First-principles data

Compound  Space group  Case  Method  Calculated smallest direct gap [eV]
ordered Mg₀.₆Cd₀.₄O  I4/mmm, tetragonal  -1.2% biaxial strain in the (100) plane  PBE  2.227